At the r2SCAN level, LaPd₃Pt₂ (No. 65) shows a formation energy of -0.72 eV atom⁻¹.

At the r2SCAN level, Hf₃V₂Ga₆ (No. 59) shows a net spin moment of 0.00 Bohr magnetons per atom.

At the HSE06 level, LaTa₇O₁₉ (No. 188) shows a calculated band gap Eg of 4.75 eV.

At the band alignment in G0W0 (on r2SCAN's bands) level, weberite Ca₂Sb₂O₇(110) surface shows a G0W0 ionization potential of the most stable surface of 8.71 eV and an EA (G0W0, most stable surface) of 4.07 eV.